{"compound": "ordered Zr0.5Ti0.5Si", "space_group": "Pmn21", "method": "DFT-PBEsol", "D(E) averaged from about 0.2 eV below to about 0.2 eV above E_F [states/eV per atom]": 0.304}
{"compound": "(001)-oriented RhRu2 surface", "space_group": "C2/m", "system": "18.4 Å film", "method": "optB88-vdW", "D(E) averaged from about 0.2 eV below to about 0.2 eV above E_F [states/eV per atom]": 1.107}
{"compound": "YInN2", "space_group": "P4/mmm", "system": "(110) surface, 7.2 Å film", "method": "DFT-PBE", "remark": "doubtful", "D(E) averaged from about 0.2 eV below to about 0.2 eV above E_F [states/eV per atom]": 0.085}
{"compound": "(110)-oriented GeLaPt surface", "space_group": "I41md", "system": "6.0 Å film", "method": "DFT-PBE", "D(E) averaged from about 0.2 eV below to about 0.2 eV above E_F [states/eV per atom]": 0.686}
{"compound": "(100)-oriented Al2CoNi surface", "space_group": "P21", "system": "4.6 Å film", "method": "DFT-r2SCAN", "remark": "doubtful", "D(E) averaged from about 0.2 eV below to about 0.2 eV above E_F [states/eV per atom]": 0.711}
{"compound": "Ta2C", "system": "(10-10) film, about 8 Å thick", "method": "DFT (LDA)", "D(E) averaged from about 0.2 eV below to about 0.2 eV above E_F [states/eV per atom]": 0.835}
{"compound": "(010)-oriented AsCs2PZr surface", "space_group": "Immm", "system": "5.3 Å film", "method": "DFT-PBE", "D(E) averaged from about 0.2 eV below to about 0.2 eV above E_F [states/eV per atom]": 0.955}
{"compound": "WP", "space_group": "P-6m2", "system": "(11-20) surface, 9.6 Å film", "method": "DFT-PBEsol", "D(E) averaged from about 0.2 eV below to about 0.2 eV above E_F [states/eV per atom]": 0.729}
{"compound": "(100)-oriented Pt2Si2Y surface", "space_group": "P4/nmm", "system": "8.4 Å film", "method": "DFT-PBE", "remark": "doubtful", "D(E) averaged from about 0.2 eV below to about 0.2 eV above E_F [states/eV per atom]": 0.343}
{"compound": "NiRu", "system": "film, in (101) orientation,, about 8 Å thick ({111} on the underlying cubic axes), with Cu for the outermost Ni", "method": "DFT-PBE", "D(E) averaged from about 0.2 eV below to about 0.2 eV above E_F [states/eV per atom]": 1.309}
{"compound": "WGe2 (tungsten digermanide)", "space_group": "I4/mmm", "method": "DFT-PBEsol", "D(E) averaged from about 0.2 eV below to about 0.2 eV above E_F [states/eV per atom]": 0.301, "average Fermi velocity [10⁵ m/s]": 4.683}
{"compound": "(110)-oriented Cu2HfSc surface", "space_group": "P4/mmm", "system": "11.3 Å film", "method": "DFT-PBEsol", "D(E) averaged from about 0.2 eV below to about 0.2 eV above E_F [states/eV per atom]": 1.107}
{"compound": "alpha-ThSi2-type LaSi2", "space_group": "I41/amd", "system": "(100) surface, 4.3 Å film", "method": "DFT-PBE", "remark": "doubtful", "D(E) averaged from about 0.2 eV below to about 0.2 eV above E_F [states/eV per atom]": 0.308}
{"compound": "Cr (chromium)", "system": "film, in (001) orientation,, about 10 Å thick, with Mn for the outermost Cr", "method": "DFT-PBEsol", "remark": "doubtful", "D(E) averaged from about 0.2 eV below to about 0.2 eV above E_F [states/eV per atom]": 0.572, "spin polarisation in the vicinity of the Fermi level [%]": 5.66, "largest atomic spin magnetic moment [Bohr magnetons]": 3.334}
{"compound": "(110)-oriented rock-salt titanium nitride surface", "space_group": "Fm-3m", "system": "6.0 Å film", "method": "BLYP", "D(E) averaged from about 0.2 eV below to about 0.2 eV above E_F [states/eV per atom]": 0.552}
{"compound": "TaSi2", "space_group": "I4/mmm", "system": "(001) surface, 16.3 Å film", "method": "revPBE", "D(E) averaged from about 0.2 eV below to about 0.2 eV above E_F [states/eV per atom]": 0.292}